Crystal & Symmetry & System & Functional & Remark & Computed band gap energy at the crystal face [eV] \\
\hline
α-MnSe & Fm-3m & (311) surface, ending in half a plane of Se over Mn & r²SCAN & - & 1.51 \\
NaBr·2H2O & P21/c & (100) surface, ending in 2 H over Br & r2SCAN+rVV10 & - & 4.63 \\
Nd2Pt2O7 & Fd-3m & (100) surface, ending in half a plane of Nd2Pt2 over O & r²SCAN & 4f levels left out & 0.00 \\
PdSO4 & C2/c, No. 15 & (11-1) facet, O-terminated, with SO beneath & r²SCAN & - & 1.35 \\
rock-salt PbTe & - & (111) facet, terminated by half a plane of Te, with Pb beneath & r2SCAN+rVV10 & - & 1.02 \\
double perovskite Ba2ScNbO6 & Fm-3m, No. 225 & (111) facet, terminated by half a plane of Sc, with BaO3 beneath & r²SCAN & - & 2.42 \\
rock-salt AgCl & Fm-3m & (311) surface, ending in half a plane of Cl over Ag & r²SCAN & - & 1.48 \\
Ca2RhNbO6 & P21/c, No. 14 & (010) facet, terminated by 2 O, with Ca beneath & r²SCAN & - & 0.79 \\
K4ZnBi2 & C2221 & (010) surface, ending in half a plane of K over K2Zn & r2SCAN+rVV10 & - & 0.89 \\
CuCdAlTe3 & Cm, No. 8 & (010) facet, CuCdAlTe3-terminated, with CuCdAlTe3 beneath & r2SCAN+rVV10 & - & 0.99 \\
CoGeTe3 & R-3, No. 148 & (0001) facet, terminated by 3 Te, with Ge beneath & r2SCAN+rVV10 & - & 0.29 \\
CaInAlS4 & Cmcm, No. 63 & (110) facet, InAl-terminated, with S beneath & r²SCAN & - & 1.92 \\
Ca2P2Se6 & P21/c, No. 14 & (010) facet, Se-terminated, with Se and CaP beneath & r²SCAN & - & 2.43 \\
Sb2Te2S & Pnma, No. 62 & (010) facet, Sb2Te2S-terminated, with Sb2Te2S beneath & r2SCAN+rVV10 & - & 0.28 \\
Zn2InGaO5 & P63/mmc, No. 194 & (11-20) facet, Zn2InGaO5-terminated, with Zn2InGaO5 beneath & r²SCAN & - & 1.82 \\
Ca3TeO6 & P21/c, No. 14 & (010) facet, O-terminated, with O and CaO beneath & r²SCAN & - & 1.90 \\